Calculated properties

[DFT-PBEsol] NiCo4 (I4/mmm): mean density of states in a window of roughly ±0.2 eV centred on E_F = 1.097 states/eV per atom, electron spin polarization in an energy window around E_F = -72.88 %, maximum local spin moment = 1.638 μ_B
[BEEF-vdW] Sr2Ag2PSb (P-6m2): mean density of states in a window of roughly ±0.2 eV centred on E_F = 0.040 states/eV per atom
[AM05] Fe3PtPd4 (Pmmm): mean density of states in a window of roughly ±0.2 eV centred on E_F = 0.807 states/eV per atom, electron spin polarization in an energy window around E_F = -63.14 %, maximum local spin moment = 3.089 μ_B
[DFT (r2SCAN)] Mo2Au (I4/mmm), at 5 GPa: mean density of states in a window of roughly ±0.2 eV centred on E_F = 0.658 states/eV per atom, mean magnitude of the group velocity on the Fermi surface = 5.826 10⁵ m/s
[MS-B86bl] Au2Ag3NiIn2 (Amm2): mean density of states in a window of roughly ±0.2 eV centred on E_F = 0.369 states/eV per atom
[DFT (LDA)] Ta5Pb (Cmmm): mean density of states in a window of roughly ±0.2 eV centred on E_F = 0.754 states/eV per atom
[DFT (r2SCAN)] MnCo6 (C2/m): mean density of states in a window of roughly ±0.2 eV centred on E_F = 0.602 states/eV per atom, electron spin polarization in an energy window around E_F = -54.23 %, maximum local spin moment = 3.202 μ_B
[WC] MnNi5Ga4 (P4/mmm), at 20 GPa: mean density of states in a window of roughly ±0.2 eV centred on E_F = 0.493 states/eV per atom, electron spin polarization in an energy window around E_F = -10.60 %, maximum local spin moment = 3.376 μ_B
[SOGGA] Zr3Se2Te4 (P-3m1), -2.25% biaxial strain in the (0001) plane: mean density of states in a window of roughly ±0.2 eV centred on E_F = 0.308 states/eV per atom
[TASK] ReW2S2Se4 (P3m1): mean density of states in a window of roughly ±0.2 eV centred on E_F = 0.209 states/eV per atom
[r2SCAN-L] Os4Al (I4/m), on the lattice of Fe4Al: mean density of states in a window of roughly ±0.2 eV centred on E_F = 0.659 states/eV per atom
[OFR2] Sr2IrO4 (I4/mmm): mean density of states in a window of roughly ±0.2 eV centred on E_F = 0.528 states/eV per atom
[DFT-PBEsol] CaRuCuSi2 (I-4m2), -1% biaxial strain in the (001) plane: mean density of states in a window of roughly ±0.2 eV centred on E_F = 0.546 states/eV per atom, average in-plane stress (tensile positive) = -1.526 GPa
[WC] TiTaNiGa5 (P4/mmm), on the lattice of TiTaNiAl5: mean density of states in a window of roughly ±0.2 eV centred on E_F = 0.753 states/eV per atom, electron spin polarization in an energy window around E_F = -1.59 %, maximum local spin moment = 0.355 μ_B
[DFT (LDA)] HfTa3Zr4 (Cmmm): mean density of states in a window of roughly ±0.2 eV centred on E_F = 1.535 states/eV per atom
[r2SCAN+rVV10] MoMnNi2 (I4/mmm) (remark: doubtful): mean density of states in a window of roughly ±0.2 eV centred on E_F = 0.638 states/eV per atom, mean magnitude of the group velocity on the Fermi surface = 3.360 10⁵ m/s, electron spin polarization in an energy window around E_F = -30.56 %, maximum local spin moment = 3.006 μ_B